{"formula": "alpha-Al2O3", "case": "Ge–Y complex (Ge(Al)–Y(Al)), charge 0, spin 1/2, about C3 symmetry, nucleus: Al with 6 O at 1.84 to 1.99 Å, 3.49 Å from the atom with the most spin, mean of 3 alike", "xc": "hybrid DFT (HSE06)", "remark": "this charge is never the stable one; the isotropic part lacks core polarization", "smallest-magnitude principal value of the ²⁷Al hyperfine tensor [MHz]": 3.40, "²⁷Al principal hyperfine constant A_ii (middle in magnitude) [MHz]": 3.75, "²⁷Al principal hyperfine constant A_ii (largest in magnitude) [MHz]": 5.83}
{"formula": "wurtzite AlN", "sg": "P63mc", "case": "B on Al's site next to Y on Al's site, charge +1, spin 1/2, about Cs symmetry, nucleus: Al with 4 N at 1.85 to 1.91 Å, 1.91 Å from the atom with the most spin, mean of 2 alike", "xc": "hybrid DFT (HSE06)", "remark": "the isotropic part lacks core polarization", "smallest-magnitude principal value of the ²⁷Al hyperfine tensor [MHz]": -22.8, "²⁷Al principal hyperfine constant A_ii (middle in magnitude) [MHz]": -26.8, "²⁷Al principal hyperfine constant A_ii (largest in magnitude) [MHz]": -27.6}
{"formula": "polar orthorhombic HfO2", "sg": "Pca2_1", "case": "Al–H complex (Al(Hf)–H(i)), charge -1, spin 1/2, about C1 symmetry, nucleus: Al with 6 O at 1.87 to 2.04 Å, part of the defect, 3.9 Å from the atom with the most spin", "xc": "hybrid DFT (HSE06)", "remark": "this charge is never the stable one; the electron may be partly the host's own; the isotropic part lacks core polarization", "smallest-magnitude principal value of the ²⁷Al hyperfine tensor [MHz]": 0.68, "²⁷Al principal hyperfine constant A_ii (middle in magnitude) [MHz]": 1.09, "²⁷Al principal hyperfine constant A_ii (largest in magnitude) [MHz]": 1.93}